sapphire (Al2O3), Y-for-Al substitution next to a Ga-for-Al substitution, charge +1, spin 1/2, about C1 symmetry, nucleus: Ga with 5 O at 1.84 to 2.10 Å, part of the defect, 2.44 Å from the atom with the most spin
functional: HSE06
remark: the isotropic part lacks core polarization
smallest-magnitude principal value of the ⁶⁹Ga hyperfine tensor: -43.8 MHz
⁶⁹Ga principal hyperfine coupling constant (second largest in magnitude): -46.1 MHz
⁶⁹Ga principal hyperfine coupling constant (largest in magnitude): -47.7 MHz

bare monoclinic-phase ZrO2 (-111) substrate, I atom (bonded to Hf) of intact adsorbed HfI4, coverage = 0.75/nm2
functional: r²SCAN+rVV10
internuclear distance of the iodine-hafnium bond: 2.74 angstrom
vertical offset Δz from the highest non-H atom of the pre-adsorption surface: 3.9 angstrom

Sc at the [1-10] Σ19 (116) symmetric tilt grain boundary in bcc Mo, 0.61 nm² per solute atom
functional: r2SCAN
remark: this method missed its lab check
solute binding energy at the most stable site relative to a substitutional site in bulk Mo, negative if bound: -1.27 eV

neutral Si–N hydrolysis of SiF3-N(SiH3)2 (Si3N4 cluster model) in water, 1 extra explicit H2O, pure water, associative mechanism
functional: LC-ωPBE-D3(BJ)/SMD//B3LYP-D4
remark: this method missed its lab check
G_rel of the reactant complex (RC) at 25 °C, with the infinitely separated reactants set to zero: 26.6 kJ/mol
ΔG(INT1, adduct) at 25 °C relative to separated reactants: 18.4 kJ/mol
G_rel of the 2nd TS (2 H transfers, T = 25 °C, zero at isolated reactants): 59.0 kJ/mol
ΔG of the second intermediate vs. separated reactants (adduct, 25 °C): 1.3 kJ/mol
Gibbs free energy of TS3 (Si-N bond cleavage) relative to the separated reactants at 25 °C: 13.0 kJ/mol
G(product complex) − G(separated reactants) at 25 °C: -13.6 kJ/mol

monoclinic HfO2 (P21/c, #14), Sn-for-Hf substitution next to a Sn-for-Hf substitution, net charge -2 e
functional: r2SCAN
Bader charge on a single O atom at 3.1 Å from the defect centre, the higher of 2 distinct values there: -1.29 e
average net Bader charge of 3 oxygen atoms at a distance of 3.2 Å from the defect centre: -1.31 e
Bader charge of one O atom 3.5 Å from the defect center: -1.34 e
Bader charge of one O atom 3.9 Å from the defect center: -1.35 e
Bader charge of one O atom 4.1 Å from the defect center: -1.33 e
Bader charge of one O atom 4.4 Å from the defect center: -1.34 e

a-In–Ga–Zn–O with cation ratio In:Ga:Zn = 5:1:3, Zn atom (bonded to 4 O and 1 H; to 4 O without the defect; 2.03 Å from the defect) at two interstitial H from a split H2 (charge 0; as one H on metal and a hydroxyl; the metals nearest to either H are Zn at 1.7 Å, Zn at 2.0 Å, In at 2.5 Å, In at 2.6 Å and In at 2.6 Å)
functional: LAK on r²SCAN geometries
remark: such values missed their lab check; a learned potential made the glass
⁶⁷Zn quadrupole coupling C_Q (eQV_zz/h): 14.7 MHz

clean NiSi(010) (Pnma setting, b the shortest axis), surface Si atom (bonded to 4 Ni and Si, and to N of the adsorbate; 0.1 Å above the adsorbate-free surface's top heavy atom; one of 3 alike) beside reacted Sn(NMe2)4 (split into C6H18N3Sn (on Ni and Si) and C2H6N (on Si)), coverage = 0.44/nm2
functional: RPBE ΔSCF on r²SCAN+rVV10 geometries
remark: its lab check passed, but had no case like this; the thin slab distorts; the surface is metastable, as it has a lower form; other products may be lower
BE(Si 2p3/2) relative to the Fermi edge with single-line experimental calibration: 99.79 eV
Si 2p3/2 chemical shift referenced to the substrate's own Si 2p3/2 line: 0.12 eV

fcc Al Σ9 (221)/[1-10] symmetric tilt GB with Pb substituted for Al, 0.48 nm² of GB area per Pb atom, stretched perpendicular to the GB plane at 0 K, in-plane lattice parameters fixed, bicrystal of 80 sites, 5.6 Å minimum width, GBs 14 Å apart, strain measured from the undoped bicrystal length, tension taken as positive
functional: r2SCAN
remark: a rearranged structure's, as it has already given way in part
normal stress σn (ε = 19.5%): 4.8 GPa

tetragonal NbAl3 (I4/mmm, #139), Mg diffusing by the vacancy mechanism, replacing aluminum, with an aluminum-site vacancy as its partner
functional: PBEsol on r²SCAN geometries
remark: not checked against measurements; activation energies built on it missed their lab check
barrier to migration parallel to the (001) plane: 0.96 eV
upper bound on the migration barrier for three-dimensional diffusion: 1.40 eV
highest transition-state energy among the impurity hops, referenced to the ground-state impurity–vacancy complex: 0.76 eV

hexagonal La2O3 (P-3m1), Y on La's site next to a vacancy of O, charge -1, spin 1/2, on the O site with 6 La at a mean 2.73 Å, about C1 symmetry, nucleus: La with 7 O at 2.35 to 2.83 Å, 3.84 Å from the atom with the most spin
functional: PBEsol on HSE06 geometries
remark: this charge is never the stable one; the defect's images may have set the spin's place; the isotropic part lacks core polarization
isotropic part of the ¹³⁹La hyperfine tensor: -2.25 MHz
¹³⁹La dipolar hyperfine term A_dip (A∥ = A_iso + 2A_dip): 4.02 MHz

dissociation of Mo(NH3)(CO)6* into Mo(CO)6* and NH3* on Mo/N-terminated β-Mo2N(001)
functional: harmonic transition-state theory on RPBE//rev-vdW-DF2
remark: the program warned about an electronic state; only an estimate, as no saddle converged
log10 kb (s⁻¹ per site, unit coverages) at 300 °C: -7.3

aqueous etch step in which water, assisted by H3PO4, cleaves the Si-Si bond of the Si cluster model Si(SiH3)3-SiH3, 3 additional explicit H₂O, etchant at 1 mol L⁻¹, associative reaction path
functional: LC-ωPBE-D3(BJ)/SMD//B3LYP-D4
remark: this method missed its lab check
G_rel of the reactant complex (RC) at 25 °C, with the infinitely separated reactants set to zero: 22.8 kJ/mol
ΔG(INT1, adduct) at 25 °C relative to separated reactants: 163.8 kJ/mol
ΔG‡ of TS2 (Si–Si scission, 25 °C) measured from the separated reactants: 182.3 kJ/mol
G_rel of intermediate 2 after bond scission and attachment of a new group to the center (25 °C, reference: separated reactants): 170.1 kJ/mol
G(product complex) − G(separated reactants) at 25 °C: -0.3 kJ/mol

cubic Ta (Im-3m, #229), Fe diffusing by the vacancy mechanism, replacing tantalum, with a tantalum-site vacancy as its partner
functional: optB86b-vdW on r²SCAN geometries
μ(Fe) in the lowest-energy state: 0 Bohr magnetons

non-crystalline SiO2 with 4.1 surface OH per nm², reaction O-H* + O-Cu(hfac)* → (O)2Cu* + Hhfac (later ligand exchange; following O-H* + Cu(hfac)2 → O-Cu(hfac)* + Hhfac; the grafted Cu is bonded to one O and one OH of the surface), periodic surface cell, 1.45 nm²
functional: HSE06-D3(BJ)//r²SCAN+rVV10
remark: r2SCAN+rVV10 missed its lab check on barriers; a higher saddle may lie on the way; a lower path may exist; may be largely strain; one patch of a glass that a learned potential made
activation energy barrier (Ea): 1.39 eV
energy barrier of the reverse surface reaction, from adsorbed products: 0.37 eV
overall activation energy, largest rise from any state to a later one, with desorption included: 1.79 eV

SiH2I2* → SiHI2* + H* on O-precovered, Si-terminated tetragonal WSi2(112) (12.9 O/nm²), cell cross-section 1.24 nm^2
functional: optB88-vdW//rev-vdW-DF2
remark: not checked against measurements; the surface itself rearranges; it may split as it lands; may include a further rebuilding of the surface
reaction energy with each species adsorbed separately: -0.21 eV

originally adsorbate-free Si(111) in the (2×2) adatom/rest-atom reconstruction, with 7.8 Cl nm⁻² added by adsorption, removal of one surface atom as SiCl4(g), 1.53 nm^2 surface supercell
functional: r²SCAN+rVV10
remark: not checked against measurements; a rebuilt layer, which a real surface needn't reach; an upper bound
lowest-energy removal cost among the sites examined, any ligands taken off the surface: 3.66 eV